Computed values

## the reaction cyclo[C(CH3)CH2CH2CHCH]* → MeCpH* + H* on Hf/N-terminated HfN(100), MeCpH: 1-methylcyclopentadiene
r2SCAN+rVV10//rev-vdW-DF2 results
remark: the same calculation in rev-vdW-DF2 missed its lab check
activation barrier from the adsorbed reactant: 1.28 eV

## 8-formula-unit SrTiO$_{3}$ perovskite supercell with 4 Na substituted for Sr and 4 Nb for Ti, single SQS, zero stress, space group P1, pseudocubic axes with a ≤ b ≤ c
r2SCAN+rVV10 results
remark: not checked against measurements
lattice constant a: 3.867 Å
lattice constant b: 3.905 Å
lattice constant c: 3.948 Å
volume per formula unit: 59.62 Å³

## amorphous ZrF$_{4}$ (a-ZrF$_{4}$), reaction Zr* + 4 F* + PMe3(g) → Zr vacancy + ZrF4(PMe3)(g) at a top Zr atom (originally bonded to 6 F), cell area 1.39 nm²
r2SCAN+rVV10 results
remark: not checked against measurements; one site of one small amorphous model
overall reaction energy per atom removed: 2.06 eV

## rearranged form of amorphous Al2O3 with OH, then modified (added HCl: 3.6 per nm²), recoil ejection of AlCl(OH2) from the surface, kick along the outward normal to the group AlCl(OH2) as a whole, which has 3 Al-O bonds to the surface and whose Al lies 1.47 Å below the highest atom, 1.11 nm² cell at 0 K
r²SCAN results
remark: a learned potential made the glass
mean Bader charge of the O bonded to it (before the kick): -1.61 e

## bare CoSi2(111), ending in a Si-Co-Si trilayer, ordered monolayer of the phosphonic acid C18H39O3P (R-PO(OH)2 → RPO3H* + ½ H2, R = octadecyl), 3.28 molecules per nm², 2 per cell
r2SCAN+rVV10 on rev-vdW-DF2 geometries results
remark: not checked against measurements
reaction energy per molecule (from the uncoated surface and the gas, negative if favourable): -3.52 eV
work function of the uncoated surface: 5.34 eV

## rocksalt magnesia, rhodium substituting for magnesium, total magnetic moment 0 μB for q = +1 and 1 μB for q = 0
DD-r2SCAN results
remark: such values missed their lab check
emission width at 0 K (electron capture at charge +1): 0.81 eV
emission width at 0 K (hole capture at charge 0): 0.78 eV

## low-cristobalite SiO$_{2}$(101) (single-silanol coverage: 4.9 nm⁻²), band of the Si-O stretch of OH bonded to Hf and Si (one mode per cell) at the reacting site after the step O-HfCl3* + H2O2 → O-HfCl2(OOH)* + HCl (earlier: HfCl4 binds at O-H and loses Cl as HCl), simulation cell of 1.6 nm²
rev-vdW-DF2 results
remark: not checked against measurements; the product may have lower forms; less sure, as it couples to atoms that were held
infrared intensity (per cell, field normal to the surface): 32 km/mol

## Ru (space group P63/mmc), randomly placed Ta atoms on Ru sites, 6.2 per 100 lattice sites
GGA-PBEsol results
density of states at the Fermi level: 0.79 states/(eV atom)

## bare TiN(100), ordered monolayer of the thiol C6H5F9S (R-SH → RS* + ½ H2, R = 1H,1H,2H,2H-perfluorohexyl), 2.8 molecules per nm², 1 per cell
optB88-vdW on rev-vdW-DF2 geometries results
remark: not checked against measurements; noisy by about 0.05 eV
work function of the uncoated surface: 3.20 eV

## polar o-phase (Pca21) HfO$_{2}$ (111) film with 3 layers of metal ions and vacuum on both sides, P ∥ c, 4 × (O → 2 F) per face, 45 Å² cell
LDA on r2SCAN+rVV10 geometries results
remark: not checked against measurements; it may have no barrier to the lower form; only metastable
vacuum level at the polarization's positive face minus that at its negative face: -0.58 eV

## cubic hafnium monocarbide (space group Fm-3m), Cl bound to the C vacancy, Cl adjacent to 6 Hf, relative to the defect-free crystal and gas-phase Cl$_{2}$, pure C as reservoir for the removed C
PBEsol on rescaled r2SCAN geometries results
remark: not checked against measurements
solution energy (without zero-point energy): 0.31 eV
solution energy (with zero-point energy from r2SCAN): 0.36 eV

## HfSiO4 (space group I41/amd), Pt on Si's site
r²SCAN results
distance from the Pt atom to its nearest neighbour, O (charge +1): 1.85 Å
displacement of the Pt atom from the lattice site (charge +1): 0.02 Å
distance from the Pt atom to its nearest neighbour, O (charge 0): 1.88 Å
displacement of the Pt atom from the lattice site (charge 0): 0.05 Å
distance from the Pt atom to its nearest neighbour, O (charge -1): 1.93 Å
displacement of the Pt atom from the lattice site (charge -1): 0.00 Å